First-principles data

When ordered CoP0.5As0.5 (space group Pmc2_1) (-1.2% equibiaxial strain in (001)) is calculated with DFT (PBEsol), the lattice constant a is 3.295 Å, the lattice parameter b is 5.578 Å, the c-axis lattice parameter is 5.186 Å, the ρ_calc is 7.795 g/cm^3, the average nearest-neighbor distance is 2.225 Å and the smallest first-neighbour distance of arsenic is 2.278 Å.